formula; method; remark; result
a single Y adatom on Ru(0001); RPBE; the same calculation in r2SCAN+rVV10 missed its lab check on barriers; hopping barrier along the easiest diffusion direction 0.179 eV
single Bi atom adsorbed on Re(0001); r²SCAN+rVV10; this method missed its lab check on barriers; hopping barrier along the easiest diffusion direction 0.131 eV
one Au adatom on strained Pt(111) (εxx = εyy = +1.5%); r²SCAN+rVV10; "not checked against measurements; the slab's magnetism may be an artefact"; hopping barrier along the easiest diffusion direction 0.232 eV
one C atom adsorbed on a monolayer of h-BN; r²SCAN+rVV10; "this method missed its lab check on barriers; the adatom is metastable, as it's lower once it enters or rearranges the surface; assumes that the spin changes freely along the path"; hopping barrier along the easiest diffusion direction 0.715 eV
single V atom adsorbed on Au(111); r²SCAN+rVV10; this method missed its lab check on barriers; "hopping barrier along the easiest diffusion direction 0.031 eV; Ea for exchange with a surface atom 0.519 eV"
isolated Pt adatom on H-passivated Si(111) with one H per top-layer Si atom; DFT-PBEsol; "the same calculation in r2SCAN+rVV10 missed its lab check on barriers; it lies within the top layers, so is no ordinary adatom; the saddle lies beneath the surface"; hopping barrier along the easiest diffusion direction 0.283 eV
single Au atom adsorbed on Rh(100); r²SCAN+rVV10; "this method missed its lab check on barriers; the program warned about an electronic state"; hopping barrier along the easiest diffusion direction 0.614 eV
a single W adatom on Al(111) with Mg in a quarter of its top layer; DFT-PBEsol; "not checked against measurements; the adatom is metastable, as it's lower once it enters or rearranges the surface; functionals disagree on its spin; the added element's arrangement is assumed"; "hopping barrier along the easiest diffusion direction 0.555 eV; Ea for exchange with a surface atom 0.211 eV"